When S-doped monoclinic HfO$_{2}$ (P21/c) with S on 1.56% of anion sites (no applied stress or strain, modeled with a Hf$_{32}$O$_{63}$S cell) is calculated with DFT-PBEsol (remark: not checked against measurements), the energy relative to the polar o-phase (Pca2_1) is -60.8 meV per formula unit.